First-principles data

* FeCo9Pd2 in P3m1, on the lattice of FeCo9Ni2: HSE03 (remark: doubtful: the cell isn't fully relaxed) magnetic moment 1.8 μB/atom
* NbBAsO in P4/nmm: vdW-DF-cx density of states within about 0.2 eV of the Fermi level 0.492 states/eV per atom